Calculated properties

| Formula | Symmetry | System | Functional | Remark | Mean density of states in a window of roughly ±0.2 eV centred on E<sub>F</sub> [states/eV per atom] | Electron spin polarization in an energy window around E<sub>F</sub> [%] | Largest atomic spin magnetic moment [μB] | Total energy per atom referenced to zero strain [meV atom⁻¹] | Average in-plane stress (tensile positive) [GPa] |
|---|---|---|---|---|---|---|---|---|---|
| Fe<sub>5</sub>CoPd<sub>2</sub>Ni<sub>2</sub> | P4/mmm, No. 123 | +1% biaxial strain parallel to (001) | HSE06 | doubtful: it relaxed to a cell whose proportions differ from the given one's by over 8% | 0.283 | -18.57 | 3.545 | -1.738 | -1.461 |